Calculated properties

Mg(CF3) + Cl⁻ channel of DEA to gaseous Mg(CF3)Cl; PBE0-D3(BJ)//ωB97X-D3(BJ) (remark: not checked against measurements); thermochemical threshold energy at 0 K: 1.08 eV
Mo(N(CH3)2)4 adsorbed on Mo(110) precovered with 3.4 N(CH3)2 per nm², 1.75 nm² cell; RPBE//rev-vdW-DF2 (remark: the same calculation in rev-vdW-DF2 missed its lab check on clean surfaces); adsorption energy (negative if bound): 4.08 eV
ZB InP, N dopant on a P site (NP), neutral; PBEsol; distance from N to In (the 4 nearest In): 2.27 Å; stretching force constant between N and In (the 4 nearest In): 4.7 eV/Å²
amorphous oxide with a metal composition of In:Ga:Zn = 2:1:1, In atom (bonded to 4 O; 3.13 Å from the defect) at an O vacancy (charge +2; the missing O was bonded to 2 In and 1 Zn; nearest metals In at 2.2 Å, Zn at 2.4 Å, In at 2.4 Å, In at 3.1 Å and Zn at 3.2 Å); r2SCAN (remark: not checked against measurements; a learned potential made the glass; without the cell's charged background, about 0.2 eV higher per unit of positive charge; with the core hole its sign may differ); initial-state In 1s binding-energy shift (relative to its element's mean in the defect-free film): 0.28 eV; initial-state In 1s binding-energy shift (relative to the same atom without the defect): -0.04 eV
HF2⁻-induced splitting of GeH2(OH)-SnH3 (GeSn model cluster) at its Ge–Sn bond under aqueous conditions, 3 further explicit waters, etchant at 1 mol/L, direct path with no adduct; ωB97M-V/C-PCM//B3LYP-D4 (remark: this method missed its lab check; no saddle was found, so a constrained structure stands in for it); Gibbs energy of the first transition state relative to the separated reactants (Ge-F forms and Ge-Sn breaks, 25 °C): 98.8 kJ/mol
gaseous SiMe2(nPr), name: dimethyl(propyl)silicon; binary-encounter-Bethe (BEB) theory on Hartree-Fock orbitals with an ωB97M-V threshold (remark: not checked against measurements); electron-impact ionization rate coefficient (Maxwellian electrons, kT = 2 eV): 8.4e-16 m³/s; electron-impact ionization rate coefficient (Maxwellian electrons, kT = 3 eV): 4.7e-15 m³/s; electron-impact ionization rate coefficient (Maxwellian electrons, kT = 5 eV): 2.6e-14 m³/s; electron-impact ionization rate coefficient (Maxwellian electrons, kT = 10 eV): 1.3e-13 m³/s
gas-phase reaction ReCp(CO)2(PH3) → ReCp(CO)(PH3) + CO; CCSD(T)//PBE0-D3(BJ) (remark: not checked against measurements; a ground state's spin is unsure); bond dissociation enthalpy at 298 K: 285.6 kJ/mol
α-Al2O3 (space group R-3c), vacancy of Al, charge +1, spin 1, about C1 symmetry, nucleus: O with 4 Al at 1.86 to 2.07 Å, 2.28 Å from the atom with the most spin; HSE06 (remark: the state is in doubt); net p spin on the atom (in its PAW sphere): 0.131 electrons
wurtzite Al0.67Sc0.33N(0001) capacitor with short-circuited Al(111) electrodes, 8 cation planes thick, ordered alloy with zigzag chains of the rarer cation, fcc Al strained to fit the film, abrupt single-domain model, with 2/3 N added for each outermost cation at its top interface, at the bottom electrode; PBEsol on r2SCAN+rVV10 geometries (remark: the same calculation in r2SCAN+rVV10 missed its lab check; an electrode reconstructed; includes any change in the interface's bonding); change in the electron barrier on polarization switching (pointing away from the electrode minus toward it): -0.07 eV
gas-phase dissociative electron attachment e⁻ + GeMe(NMe2) → GeMe + NMe2⁻; ωB97M-V//ωB97X-D3(BJ) (remark: not checked against measurements); thermochemical threshold energy at 0 K: 2.77 eV
CH3 adsorbed on CsCl-type RuSi(110) with Ru/Si termination; detailed balance with unit sticking on RPBE//rev-vdW-DF2 (remark: the same calculation in rev-vdW-DF2 missed its lab check on binding energies); log10 of the desorption rate constant in s⁻¹ (200 °C): 2.7; log10 of the desorption rate constant in s⁻¹ (300 °C): 4.9; log10 of the desorption rate constant in s⁻¹ (400 °C): 6.4
a free-standing (111) film of 5 cation layers cut from polar orthorhombic (Pca21) ZrO2, polar axis c, with 1 × (F⁻ added on the positive face and H⁺ added on the negative face) per 46 Å² cell; r2SCAN+rVV10 (remark: the same calculation in HSE06 missed its lab check; sensitive to the arrangement of H; the k-mesh can miss a band edge); ionisation energy (from the bulk band edge, polarization's positive face): 7.59 eV; ionisation energy (from the bulk band edge, polarization's negative face): 6.46 eV
adsorbed N(CH3)2 on the Al-terminated (001) surface of θ-CuAl2, 1.46 nm² cell; optB88-vdW//rev-vdW-DF2 (remark: not checked against measurements; the surface itself rearranges); mean formation energy per adsorbate (4.8 per nm², against CH4(g), NH3(g) and H2(g)): 0.91 eV; mean formation energy per adsorbate (5.5 per nm², against CH4(g), NH3(g) and H2(g)): 1.03 eV
two-atom system of uncharged Fe and Bi in free space, lowest electronic state found, relative to the separate atoms; scalar-relativistic PBE0 (remark: not checked against measurements; lacks spin-orbit coupling, which matters here); interaction energy (1 Å apart): 196.5 eV; interaction energy (1.1 Å apart): 127.9 eV; interaction energy (1.2 Å apart): 83.26 eV; interaction energy (1.3 Å apart): 54.76 eV; interaction energy (1.4 Å apart): 35.80 eV; interaction energy (1.5 Å apart): 23.27 eV
amorphous oxide with a metal composition of In:Ga:Zn = 2:1:2, In atom (bonded to 5 O; 3.54 Å from the defect) at an O vacancy holding two H (charge +2; as one H on metal and a hydroxyl; the missing O was bonded to 1 In, 1 Ga and 2 Zn; nearest metals Zn at 1.8 Å, Zn at 2.0 Å, Ga at 2.2 Å, In at 2.9 Å and Zn at 3.3 Å); r2SCAN (remark: not checked against measurements; a learned potential made the glass; without the cell's charged background, about 0.2 eV higher per unit of positive charge; with the core hole its sign may differ); initial-state In 1s binding-energy shift (relative to its element's mean in the defect-free film): 0.34 eV; initial-state In 1s binding-energy shift (relative to the same atom without the defect): 0.14 eV
aqueous conversion of [Cu(NCS)(H2O)5]⁺ (octahedral, doublet, ligand bound by 1 N) to [Cu(NCS)(H2O)4]⁺ (square pyramidal, doublet, ligand bound by 1 N), balanced by liquid water; ligand, in any protonation state: thiocyanate; PBE0-D3(BJ)/SMD//B3LYP-D4 with no outer waters (remark: not checked against measurements); standard Gibbs energy change at 25 °C: 1.1 kJ/mol
NH2/H-terminated AlN(10-10) (one NH2 on each surface Al, one H on each surface N), band of the antisymmetric C-H stretch of CH3 bonded to N (the higher in wavenumber of 2 such; 3 modes per cell) at the reacting site after the step N-H* + Hf(NMe2)4 → N-Hf(NMe2)3* + HNMe2, 0.9 nm² cell; PBEsol (remark: not checked against measurements; the product may have lower forms); infrared intensity (per cell, field normal to the surface): 19 km/mol
amorphous oxide with a metal composition of In:Ga:Zn = 1:3:6, O atom (bonded to 4 Zn; 3.39 Å from the defect) at interstitial H (charge -1; as H on metal; nearest metals Zn at 1.7 Å, Zn at 1.7 Å, Zn at 2.9 Å, Ga at 3.0 Å and Zn at 3.3 Å); LAK on r2SCAN geometries (remark: such values missed their lab check; a learned potential made the glass; usually not the lowest form at this charge; includes a lasting rearrangement of the glass); quadrupole coupling C_Q of ¹⁷O: 1.81 MHz
amorphous oxide with a metal composition of In:Ga:Zn = 4:2:3, O atom (neighbours Ga at 1.93 Å (which has 5 O), Zn at 1.98 Å (4 O), In at 2.20 Å (6 O), In at 2.26 Å (5 O); 2.48 Å from the defect) at an O vacancy holding one H (charge +1; as H on metal; the missing O was bonded to 3 In and 1 Zn; nearest metals In at 2.1 Å, In at 2.3 Å, Zn at 2.3 Å, In at 2.4 Å and Zn at 3.2 Å); r2SCAN ΔSCF (remark: not checked against measurements; a learned potential made the glass; without the cell's charged background, about 0.2 eV higher per unit of positive charge); core-level O 1s binding-energy shift (relative to its element's mean in the defect-free film): -0.05 eV
pseudomorphic Mo on Al(110); r2SCAN+rVV10 (remark: this method missed its lab check on wetting); energy per atom to add monolayer 1 from the unstrained bulk metal (negative if it wets): 1.28 eV; energy per atom to add monolayer 2 from the unstrained bulk metal: 0.19 eV; energy per atom to add monolayer 3 from the unstrained bulk metal: 0.28 eV; change in surface energy from the first monolayer, against the bulk metal: 1.83 J/m²; binding energy per atom of the first monolayer against free atoms (positive if bound): 4.70 eV; energy per atom to bury the first monolayer under the substrate's top layer: -1.54 eV
I atom loss from gaseous MgI(NH2) to form Mg(NH2); r2SCAN-D4//ωB97X-D3(BJ) (remark: not checked against measurements); bond dissociation energy at 0 K: 3.46 eV
sinoite (Si2N2O), N vacancy (VN), charge -2, spin 1/2, about C1 symmetry, nucleus: N with 3 Si at 1.70 to 1.80 Å, 3.88 Å from the atom with the most spin; r2SCAN on HSE06 geometries; quadrupole coupling eQVzz/h of ¹⁴N: -2.10 MHz; net spin on the atom (in its Voronoi cell): 0.047 electrons
one adsorbed Cu atom on the bare (100) surface of TiC; RPBE (remark: the same calculation in r2SCAN+rVV10 missed its lab check on barriers); hopping diffusion barrier in the easiest direction: 0.238 eV
baddeleyite-type HfO2, interstitial Mo (Mo_i), charge +3, spin 1/2, about C1 symmetry, nucleus: Hf with 7 O at 2.06 to 2.21 Å, 2.89 Å from the atom with the most spin; HSE06 (remark: hardly checked against measurements for such a metal; the isotropic part lacks core polarization); principal ¹⁷⁷Hf hyperfine value (smallest in size): -3.84 MHz; principal ¹⁷⁷Hf hyperfine value (middle in size): -9.21 MHz; principal ¹⁷⁷Hf hyperfine value (largest in size): -10.8 MHz
a-GaZnO (Ga:Zn = 5:1), Ga atom (neighbours O at 1.78, 1.84 and 1.85 Å; H at 1.61 Å; nearest metal Ga at 2.80 Å; 1.61 Å from the defect) at an O vacancy holding two H (charge 0; as two H on metals; the missing O was bonded to 3 Ga; nearest metals Ga at 1.6 Å, Ga at 2.0 Å, Ga at 2.1 Å, Ga at 3.5 Å and Ga at 3.5 Å); r2SCAN (remark: not checked against measurements; a learned potential made the glass; with the core hole its sign may differ); initial-state Ga 1s binding-energy shift (relative to its element's mean in the defect-free film): 0.35 eV; initial-state Ga 1s binding-energy shift (relative to the same atom without the defect): 0.17 eV
β-Si3N4, B–O defect pair (BSi–ON), charge 0, Cs symmetry; r2SCAN; mean distance from B to 3 N neighbours (for the defect's B): 1.495 Å; mean distance from O to 2 Si neighbours (for the defect's O): 1.648 Å; net spin moment: 0 μB
gas-phase dissociation LaCl2(NMe2)⁻ → LaCl(NMe2) + Cl⁻; ωB97M-V//ωB97X-D3(BJ) (remark: not checked against measurements); dissociation energy at 0 K: 2.73 eV
planar-constrained hexagonal h-ZnO with 50% of the cations replaced by Mg, clamped to the wurtzite phase's (0001) plane at +3% biaxial strain, one quasi-random Zn24Mg24O48 cell; PBEsol (remark: not checked against measurements); energy relative to the wurtzite film: 33.6 meV per formula unit
polar orthorhombic (Pca21) ZrO2 with La on 6.25% of the cation sites and W on 3.12% of the cation sites, stress-free, one quasi-random Zr29La2WO64 cell; LDA (remark: not checked against measurements); Hill bulk modulus: 212 GPa; Hill shear modulus: 100 GPa
the reaction CH3C(O)CHC(CH2)O* + O* → CH2C(O)CHC(CH2)O* + OH* on Ni(111); RPBE//rev-vdW-DF2 (remark: the barrier may be too low, as DFT didn't follow the whole path); activation barrier from the separately adsorbed reactants: 0.94 eV
wurtzite ZnO (space group P63mc), Cu on Zn's site, in its lowest form at each charge; DD-r2SCAN (remark: not checked against measurements); lowest principal value of the elastic dipole (positive if it expands the crystal) (charge +1, Fermi level at the valence band top): -1.3 eV; middle principal value of the elastic dipole (positive if it expands the crystal) (charge +1, Fermi level at the valence band top): -0.1 eV; highest principal value of the elastic dipole (positive if it expands the crystal) (charge +1, Fermi level at the valence band top): 3.2 eV
hydroxylated (010) surface of β-Ga2O3 with terminal and bridging OH densities of 5.8 and 5.8 nm⁻², respectively, reaction O-GaEt2* + H2O → O-GaEt(OH)* + C2H6 (co-reactant's ligand exchange; following O-H* + GaEt3 → O-GaEt2* + C2H6; the grafted Ga is bonded to one O and one OH of the surface), 1.37 nm² cell; transition-state theory on r2SCAN+rVV10 (remark: this method missed its lab check on barriers; a higher saddle may lie on the way; a lower path may exist; the barrier may be largely the molecule's release from another site); log10 of the rate of crossing the barrier in s⁻¹ (from the gas at 1 Torr, per free site, 200 °C): -2.6; log10 of the rate of crossing the barrier in s⁻¹ (from the gas at 1 Torr, per free site, 300 °C): -1.8; log10 of the rate of crossing the barrier in s⁻¹ (from the gas at 1 Torr, per free site, 400 °C): -1.2; log10 of the rate constant of crossing the barrier in s⁻¹ (from the adsorbed state, 100 °C): -4.1; log10 of the rate constant of crossing the barrier in s⁻¹ (from the adsorbed state, 200 °C): -0.6; log10 of the rate constant of crossing the barrier in s⁻¹ (from the adsorbed state, 300 °C): 1.8